Ba2CrNbO6 (P63/mmc), temperature: 300, mass of: Ba, mass: 300.0 / Boltzmann equation in r2SCAN+U, with Ba's mass set to 300 (remark: without scattering by spins) / average lattice thermal conductivity at room temperature (BTE, r2SCAN+U) with the atomic mass of one element changed: 4.78 W/mK / maximum directional κ_lat at room temperature from the phonon BTE with r²SCAN+U force constants and an artificial mass for one element: 4.83 W/mK / lattice thermal conductivity along the least conductive direction at room temperature (BTE, r2SCAN+U, atomic mass of one element modified): 4.67 W/mK / max/min anisotropy of κ_lat at room temperature from the r2SCAN+U phonon BTE with mass substitution on one element: 1.03 / average κL without isotope scattering at room temperature (r2SCAN+U BTE, one element's mass changed): 4.86 W/mK / lattice thermal conductivity along the a axis at room temperature from the Boltzmann transport equation using r²SCAN+U, with the mass of one element altered: 4.83 W/mK